According to DFT-r2SCAN, wurtzite-structure ZnO with 25% of its cation sites occupied by Ca ((0001) epitaxial film, biaxial strain of +1%, alloy modelled by one Zn₃₆Ca₁₂O₄₈ SQS, spatially uniform P reversal passing through hexagonal BN-like layers) (remark: the same calculation in r2SCAN+rVV10 missed its lab check; real films switch at far lower fields) has an intrinsic coercive field from the path's steepest slope (forward) of 17.2 MV/cm and an intrinsic coercive field from the path's steepest slope (backward) of 17.1 MV/cm.
At the DFT-PBEsol level, Sr-doped polar orthorhombic Hf₀.₅Zr₀.₅O₂ (Pca2₁) with Sr on 3.12% of cation sites and charge-compensating vacancies on 1.56% of O sites ((111) film, +1% biaxial strain, Zr₁₆Hf₁₅SrO₆₃ SQS cell, homogeneous polarization switching via Pbcm with O crossing the cation planes) (remark: the same calculation in r2SCAN+rVV10 missed its lab check; real films switch at far lower fields) shows an intrinsic coercive field from the path's steepest slope (forward) of 18.4 MV/cm and an intrinsic coercive field from the path's steepest slope (backward) of 16.8 MV/cm.
At the r2SCAN+rVV10 level, polar orthorhombic (Pca21) HfO2 with Y on 3.12% of the cation sites and H on 1.56% of the anion sites (stress-free, one quasi-random Hf31YO63H cell, uniform polarization reversal with the polar and spacer layers swapping roles) (remark: this method missed its lab check; another path to the same state is lower; real films switch at far lower fields) shows an intrinsic coercive field from the path's steepest slope (forward) of 17.7 MV/cm and an intrinsic coercive field from the path's steepest slope (backward) of 16.2 MV/cm.
According to DFT (LDA), the polar Pca2₁ phase of ZrO₂ with 6.25 cat.% Zn and 6.25 cat.% W (cell relaxed to zero stress, single Zr₂₈Zn₂W₂O₆₄ SQS, all units switched together via the tetragonal structure) (remark: the same calculation in r2SCAN+rVV10 missed its lab check; real films switch at far lower fields) has an intrinsic coercive field from the path's steepest slope (forward) of 5.7 MV/cm and an intrinsic coercive field from the path's steepest slope (backward) of 9.2 MV/cm.
According to DFT-r2SCAN, wurtzite-structure BeO with 25% of its cation sites occupied by Zn (zero pressure, single Be₃₆Zn₁₂O₄₈ SQS realization, uniform (no nucleation or domain walls) switching through the layered hexagonal structure) (remark: the same calculation in r2SCAN+rVV10 missed its lab check; real films switch at far lower fields) has an intrinsic coercive field from the path's steepest slope (forward) of 41.2 MV/cm and an intrinsic coercive field from the path's steepest slope (backward) of 40.6 MV/cm.
At the DFT (LDA) level, the polar Pca2₁ phase of HfO₂ with 3.12 cat.% Ba and 3.12 cat.% Mo (cell relaxed to zero stress, single Hf₃₀BaMoO₆₄ SQS, all units switched together via the tetragonal structure) (remark: the same calculation in r2SCAN+rVV10 missed its lab check; real films switch at far lower fields) shows an intrinsic coercive field from the path's steepest slope (forward) of 13.6 MV/cm and an intrinsic coercive field from the path's steepest slope (backward) of 13.6 MV/cm.
According to DFT-r2SCAN, Sr-doped polar orthorhombic Hf₀.₂₅Zr₀.₇₅O₂ (Pca2₁) with Sr on 3.12% of cation sites and charge-compensating vacancies on 1.56% of O sites (no applied stress, Zr₂₄Hf₇SrO₆₃ quasirandom supercell (one configuration), homogeneous reversal via polar-spacer layer interchange) (remark: the same calculation in r2SCAN+rVV10 missed its lab check; real films switch at far lower fields) has an intrinsic coercive field from the path's steepest slope (forward) of 10.1 MV/cm and an intrinsic coercive field from the path's steepest slope (backward) of 8.9 MV/cm.
At the DFT-r2SCAN level, Be-doped polar orthorhombic ZrO₂ (Pca2₁) with Be on 3.12% of cation sites and charge-compensating vacancies on 1.56% of O sites (film orientation (111), biaxial strain -2%, one Zr₃₁BeO₆₃ SQS, switching path: uniform, via tetragonal) (remark: the same calculation in r2SCAN+rVV10 missed its lab check; real films switch at far lower fields) shows an intrinsic coercive field from the path's steepest slope (forward) of 14.9 MV/cm and an intrinsic coercive field from the path's steepest slope (backward) of 10.6 MV/cm.
At the DFT (LDA) level, wurtzite-structure Al₀.₆₇Sc₀.₃₃N with 16.7% of its cation sites occupied by Y ((0001) epitaxial film, biaxial strain of -2%, alloy modelled by one Al₂₄Sc₁₆Y₈N₄₈ SQS, spatially uniform P reversal passing through hexagonal BN-like layers) (remark: the same calculation in r2SCAN+rVV10 missed its lab check; real films switch at far lower fields) shows an intrinsic coercive field from the path's steepest slope (forward) of 31.6 MV/cm and an intrinsic coercive field from the path's steepest slope (backward) of 31.0 MV/cm.
According to r2SCAN+rVV10, polar orthorhombic Hf₀.₅Zr₀.₅O₂ (space group Pca2₁) (film orientation (011), biaxial strain -2%, one Hf₁₆Zr₁₆O₆₄ SQS, switching path: uniform, via tetragonal) (remark: this method missed its lab check; real films switch at far lower fields) has an intrinsic coercive field from the path's steepest slope (forward) of 13.7 MV/cm and an intrinsic coercive field from the path's steepest slope (backward) of 14.5 MV/cm.
According to DFT-PBEsol, polar orthorhombic (Pca21) Hf0.5Zr0.5O2 with Zn on 3.12% of the cation sites and W on 3.12% of the cation sites (stress-free, one quasi-random Hf15Zr15ZnWO64 cell, uniform polarization reversal through the tetragonal structure) (remark: the same calculation in r2SCAN+rVV10 missed its lab check; the tetragonal structure is no minimum here, so the path may pass by others; real films switch at far lower fields) has an intrinsic coercive field from the path's steepest slope (forward) of 13.3 MV/cm and an intrinsic coercive field from the path's steepest slope (backward) of 12.5 MV/cm.
According to DFT (LDA), wurtzite GaN co-doped with Be (4.17% of cation sites) and Ti (4.17% of cation sites) (zero pressure, single Ga₄₄Be₂Ti₂N₄₈ SQS realization, uniform (no nucleation or domain walls) switching through the layered hexagonal structure) (remark: the same calculation in r2SCAN+rVV10 missed its lab check; real films switch at far lower fields) has an intrinsic coercive field from the path's steepest slope (forward) of 36.2 MV/cm and an intrinsic coercive field from the path's steepest slope (backward) of 35.3 MV/cm.